First-principles data

r2SCAN+rVV10 run on Cu3P2Se8 (P-3m1) finished: valence-band separation Ev1 − Ev2 within the VBM spin channel = 0.02 eV
r2SCAN meta-GGA run on Cu1 In1 Pu1 S3 (Cmcm) finished: valence-band separation Ev1 − Ev2 within the VBM spin channel = 0.02 eV
r2SCAN+U run on BaCo3(P2O7)2 (P21/c) finished: valence-band separation Ev1 − Ev2 within the VBM spin channel = 0.03 eV
r2SCAN meta-GGA run on RbCuCdF6 (Imma) finished: valence-band separation Ev1 − Ev2 within the VBM spin channel = 0.24 eV
r2SCAN meta-GGA run on Co1 Ga2 Se4 (I-4) finished: valence-band separation Ev1 − Ev2 within the VBM spin channel = 0.10 eV
r2SCAN meta-GGA run on B2 Cr2 Ni1 (Immm) finished: valence-band separation Ev1 − Ev2 within the VBM spin channel = 0.60 eV
r2SCAN+U run on CrVO3 (P-1) finished: valence-band separation Ev1 − Ev2 within the VBM spin channel = 0.03 eV
r2SCAN meta-GGA run on N4 Na2 Np1 Th1 (P2/m) finished: valence-band separation Ev1 − Ev2 within the VBM spin channel = 0.22 eV
r2SCAN+rVV10 run on Cu1 Hg1 Mn1 Se4 Sn1 (I-4) finished: valence-band separation Ev1 − Ev2 within the VBM spin channel = 0.54 eV
r2SCAN+U run on Fe1 Ge2 Li1 O6 (C2/c) finished: valence-band separation Ev1 − Ev2 within the VBM spin channel = 0.00 eV
r2SCAN meta-GGA run on Li4(O2)9 (P21/c) finished: valence-band separation Ev1 − Ev2 within the VBM spin channel = 0.00 eV, energy offset to the valence-band maximum of the other spin channel = 0.54 eV
r2SCAN meta-GGA run on Ba1 Co1 N3 (C2/m) finished: valence-band separation Ev1 − Ev2 within the VBM spin channel = 0.00 eV
r2SCAN+U run on Mg4 Mn5 O18 Te3 (C2/c) finished: valence-band separation Ev1 − Ev2 within the VBM spin channel = 0.00 eV
r2SCAN+U run on Sr3Fe2MoO9 (P-3m1) finished: valence-band separation Ev1 − Ev2 within the VBM spin channel = 0.00 eV
r2SCAN+rVV10 run on Ce3 S8 Tl4 Y1 (R-3m) finished: valence-band separation Ev1 − Ev2 within the VBM spin channel = 0.00 eV, energy offset to the valence-band maximum of the other spin channel = 1.04 eV
r2SCAN meta-GGA run on O4 Ru1 Sb1 (P2/c) finished: valence-band separation Ev1 − Ev2 within the VBM spin channel = 0.28 eV
r2SCAN+U+rVV10 run on Cl6 Rb1 Tl1 W1 (P-31c) finished: valence-band separation Ev1 − Ev2 within the VBM spin channel = 0.06 eV
r2SCAN meta-GGA run on Au1 Mg1 O6 Se2 (C2/m) finished: valence-band separation Ev1 − Ev2 within the VBM spin channel = 0.99 eV
r2SCAN+rVV10 run on C12H8CuN10 (P21/c) finished: valence-band separation Ev1 − Ev2 within the VBM spin channel = 0.00 eV, energy offset to the valence-band maximum of the other spin channel = 0.23 eV
r2SCAN meta-GGA run on F1 Np1 O4 P1 (P21/c) finished: valence-band separation Ev1 − Ev2 within the VBM spin channel = 0.00 eV
r2SCAN+rVV10 run on C7H10CuN2O6 (P-1) finished: valence-band separation Ev1 − Ev2 within the VBM spin channel = 0.00 eV
r2SCAN+U run on LiNbO3-type FeScO3 (R3c) finished: valence-band separation Ev1 − Ev2 within the VBM spin channel = 0.00 eV
r2SCAN+rVV10 run on Ba3CuU2S9 (Cm) finished: valence-band separation Ev1 − Ev2 within the VBM spin channel = 0.06 eV, energy offset to the valence-band maximum of the other spin channel = 0.03 eV
r2SCAN meta-GGA run on Ge1 Li2 Mn1 Se4 (Pmn21) finished: valence-band separation Ev1 − Ev2 within the VBM spin channel = 0.00 eV
r2SCAN+U+rVV10 run on Ti6CBr12 (P-1) finished: valence-band separation Ev1 − Ev2 within the VBM spin channel = 0.38 eV
r2SCAN meta-GGA run on Ba3 Ca1 Cu6 La2 O13 (Cm) finished: valence-band separation Ev1 − Ev2 within the VBM spin channel = 0.11 eV
r2SCAN meta-GGA run on Li1 Na3 Np2 S6 (C2/m) finished: valence-band separation Ev1 − Ev2 within the VBM spin channel = 0.00 eV
r2SCAN+U+rVV10 run on Bi1 Cl6 Tl1 V1 (P-31c) finished: valence-band separation Ev1 − Ev2 within the VBM spin channel = 0.00 eV
r2SCAN+rVV10 run on Na2CuHgBr6 (P1) finished: valence-band separation Ev1 − Ev2 within the VBM spin channel = 0.18 eV
r2SCAN+U run on hematophanite-type Pb4Fe3O8Br finished: valence-band separation Ev1 − Ev2 within the VBM spin channel = 0.00 eV
r2SCAN meta-GGA run on Cr1 Li4 S8 Ti3 (Cm) finished: valence-band separation Ev1 − Ev2 within the VBM spin channel = 0.03 eV
r2SCAN meta-GGA run on LiSr2Co2N3 (C2/c) finished: valence-band separation Ev1 − Ev2 within the VBM spin channel = 0.07 eV